Computed values

Q: What does PBE give for Pd$_3$AuBiSn (P3m1, no. 156)?
A: The c-axis resistivity–mean free path product is 11.84 10⁻¹⁶ Ω m².

Q: What does PBEsol give for AgCu$_2$AuSn$_2$ (I4mm, no. 107)?
A: The c-axis resistivity–mean free path product is 15.73 10⁻¹⁶ Ω m².

Task: estimate the PBE result for Hf2TiC2N (P3m1) (on the lattice of Hf2ZrC2N).
Answer: c-axis resistivity–mean free path product 24.64 10⁻¹⁶ Ω m²

Q: What does PBE give for Ti$_2$VCN$_2$ (P-3m1, no. 164) (remark: doubtful)?
A: The c-axis resistivity–mean free path product is 11.27 10⁻¹⁶ Ω m².

Task: estimate the PBE result for TiWMoC$_2$ (R3m, no. 160).
Answer: c-axis resistivity–mean free path product 9.278 10⁻¹⁶ Ω m²

Q: What does PBE give for Hf$_2$VCN$_2$ (P3m1, no. 156)?
A: The c-axis resistivity–mean free path product is 24.53 10⁻¹⁶ Ω m².

Q: What does PBE+D3(BJ) give for 3R-TaSe2 (R3m)?
A: The c-axis resistivity–mean free path product is 113.6 10⁻¹⁶ Ω m².

Task: estimate the PBE+D3(BJ) result for 2H-NbS2 (P63/mmc) (on the lattice of NbSe2).
Answer: c-axis resistivity–mean free path product 49.78 10⁻¹⁶ Ω m²

Q: What does LDA give for L10 AuCu (P4/mmm)?
A: The c-axis resistivity–mean free path product is 9.231 10⁻¹⁶ Ω m².

Q: What does PBE give for AgAl3 (P4/mmm)?
A: The c-axis resistivity–mean free path product is 10.35 10⁻¹⁶ Ω m².

Q: What does PBEsol give for LaNi$_2$Ge$_2$ (I4/mmm, no. 139)?
A: The c-axis resistivity–mean free path product is 9.502 10⁻¹⁶ Ω m².

Q: What does PBEsol give for Nb2HfCN2 (I4/mmm)?
A: The c-axis resistivity–mean free path product is 6.166 10⁻¹⁶ Ω m².

Q: What does PBE give for IrSe$_2$ (P4$_2$/mnm, no. 136)?
A: The c-axis resistivity–mean free path product is 12.56 10⁻¹⁶ Ω m².

Q: What does PBE give for RuIrGeSi (P4mm)?
A: The c-axis resistivity–mean free path product is 10.05 10⁻¹⁶ Ω m².

Q: What does PBEsol give for BaPtCd (P-6m2) (remark: doubtful)?
A: The c-axis resistivity–mean free path product is 38.40 10⁻¹⁶ Ω m².

Task: estimate the vdW-DF-cx result for moncheite (PtTe$_2$).
Answer: c-axis resistivity–mean free path product 16.98 10⁻¹⁶ Ω m²